compound  theory  remark  E_TS − E_IS, with the adsorbed reactant as initial state [eV]
reaction Ti(CH3CH(CH3)O)2* → Ti(CH3CH(CH3)O)(CH3C(CH3)O)* + H* on Si-terminated C54-TiSi2(111)  optB88-vdW//rev-vdW-DF2  the same calculation in rev-vdW-DF2 missed its lab check; the barrier may be too low, as DFT didn't follow the whole path  1.29
H loss from cyclo[C(CHC)CHCHCHCHCH]* to the surface, giving cyclo[C(CHC)CHCCHCHCH]* + H*, on Ru(0001)  optB88-vdW//rev-vdW-DF2  the same calculation in rev-vdW-DF2 missed its lab check  0.93